Simulation summary

compound; space group; system; method; result
AgInTe2; R3m; neutral V_Te defect (next to 3 Ag and 1 In), supercell size: 28 atoms; r²SCAN; N(E) within ~0.4 eV of EF 0.089 states/eV per atom
ClHOTi; Pmm2; Te_Cl defect, 25% Te doping; RPBE; "N(E) within ~0.4 eV of EF 0.395 states/eV per atom; spin polarisation in the vicinity of the Fermi level 38.33 %; net spin magnetic moment per cell 5.143 μ_B; maximum local spin moment 0.991 μ_B"
CHfN2Ti2; Immm; -; GGA-PBEsol; N(E) within ~0.4 eV of EF 0.326 states/eV per atom
WMo3N4; P-6m2; -; GGA-PBE; N(E) within ~0.4 eV of EF 0.426 states/eV per atom